Crystal	Space group	System	Method	Remark	Formation energy E_f [eV]
O3-type NaCrS2	R-3m	neutral Cr vacancy, 28-atom cell, from the pure elements	WC	doubtful: it includes the strain energy of another functional's geometry	3.92
TaAs2	C2/m	neutral As vacancy (6-fold site), under -0.8% of biaxial strain in the (010) plane, 36-atom cell, As-rich	MACE-MPA-0 (machine-learned potential)	-	1.99
In2Ga2AlAs5	R3m	neutral As on the Ga site (AsGa) (site 2 of 2), 40-atom supercell, elemental reference states	revPBE	doubtful: it includes the strain energy of another functional's geometry	1.79
GeSiO4	Cmmm	neutral O vacancy (VO) (next to 2 Ge and 1 Si), 24-atom supercell, elemental reference states	DFT-PBEsol	-	4.80
HfPtS2Se2	Pm	neutral S on the Pt site (SPt), 24-atom supercell, elemental reference states	r²SCAN+D3(BJ)	-	2.28
Ga4Sb3P	P-43m	neutral Ga vacancy (VGa), 32-atom supercell, elemental reference states	PET-OMAD-S (machine-learned potential)	-	1.96
Hf2Ti4C3N3	P1	neutral C vacancy (VC) (site 3 of 3), 24-atom supercell, elemental reference states	DFT-r2SCAN	-	1.54
AgAlSeTe	I2_12_12_1	neutral Al on the Te site (AlTe), 32-atom supercell, elemental reference states	DFT-PBEsol	-	2.93
SiO2	Cm	neutral O vacancy (VO) (site 13 of 14), 36-atom supercell, O-rich conditions	PBE+D3(BJ)	doubtful: it includes the strain energy of another functional's geometry	5.12
Ga3AlN3P	P3m1	neutral N vacancy (site 3 of 3), 32-atom cell, from the pure elements	DFT (LDA)	doubtful: it includes the strain energy of another functional's geometry	3.66
Ga6PAs2Sb3	Pm	neutral Ga vacancy (VGa) (site 5 of 6), 24-atom supercell, elemental reference states	PET-OMat-S (machine-learned potential)	-	1.91
sillimanite (Al2SiO5)	-	neutral O vacancy (VO) (next to 1 Al and 1 Si), 32-atom supercell, elemental reference states	DFT-r2SCAN	-	6.06
Mg2GaAl3O8	R-3m	neutral O vacancy (VO) (next to 3 Al and 1 Mg), 28-atom supercell, elemental reference states	r²SCAN+D3(BJ)	-	7.36
PbHgSTe	R3m	neutral S vacancy (VS), 32-atom supercell, elemental reference states	DFT (LDA)	-	1.20
FeNi	R-3m	neutral O interstitial (O_i), 32-atom supercell, Ni-rich conditions	DFT-PBEsol	-	-0.28
fluorite-type PtAl2	Fm-3m	neutral Pt vacancy, 24-atom cell, Pt-rich	PET-OMAD-S (machine-learned potential)	-	3.63
chalcopyrite CdGeAs2	I-42d	neutral Ge-on-As antisite, 32-atom cell, from the pure elements	PBE+D3(BJ)	doubtful: it includes the strain energy of another functional's geometry	0.90
ZrTiS2Se2	P-3m1	neutral Se vacancy (VSe), 24-atom supercell, elemental reference states	PBE+D3(BJ)	-	2.84
SnGeO4	Cmmm	neutral Sn vacancy (VSn), 24-atom supercell, elemental reference states	r²SCAN+rVV10	doubtful: it includes the strain energy of another functional's geometry	12.31
TaNbO5	Pm	neutral Nb self-interstitial (Nb_i), biaxially strained by +1% in the (001) plane (ordered-cell indices), supercell of 28 atoms, chemical potentials of the pure elements	DFT-PBE	doubtful: it includes the strain energy of another functional's geometry	1.72
HfZrCrN3	P3m1	neutral Cr vacancy (VCr), 24-atom supercell, elemental reference states	DFT (LDA)	doubtful: it includes the strain energy of another functional's geometry	0.95
TiNbH4	R-3m	neutral Nb on the Ti site (NbTi), 24-atom supercell, elemental reference states	DFT-PBEsol	-	0.74
LaMo6S8	R-3	neutral La-on-Mo antisite, 30-atom cell, from the pure elements	DFT-PBE	-	0.23
W3MoSe4Te4	P3m1	neutral Se vacancy (VSe) (site 1 of 4), 36-atom supercell, elemental reference states	rev-vdW-DF2	-	3.35
cubic TaC	-	neutral C self-interstitial (C_i), 32-atom supercell, Ta-rich conditions	PET-OMat-S (machine-learned potential)	-	6.77
CoNi2TeO6	R3	neutral Te-on-Ni antisite (site 1 of 2), 40-atom cell, from the pure elements	DFT-PBE	-	2.42
Na4LiF5	R-3m	neutral Li on the Na site (LiNa) (site 2 of 2), 30-atom supercell, elemental reference states	BLYP	doubtful: it includes the strain energy of another functional's geometry	-0.45
In3P2As	P-3m1	neutral P vacancy (VP), 24-atom supercell, elemental reference states	DFT (LDA)	doubtful: it includes the strain energy of another functional's geometry	0.36
Zr3HfO8	Amm2	neutral Li interstitial (Li_i), 24-atom supercell, elemental reference states	DFT-PBE	-	1.70
Ga6PAs5	P3m1	neutral As vacancy (VAs) (site 2 of 5), 36-atom supercell, elemental reference states	PBE+D3(BJ)	doubtful: it includes the strain energy of another functional's geometry	2.87
Y3ScIn2N6	Pmmm	neutral N vacancy (VN) (next to 4 In and 2 Y), 24-atom supercell, elemental reference states	DFT (LDA)	doubtful: it includes the strain energy of another functional's geometry	1.99
PdSeS	P2_1/c	neutral Pd vacancy (VPd) (site 1 of 2), 24-atom supercell, elemental reference states	rev-vdW-DF2	-	1.37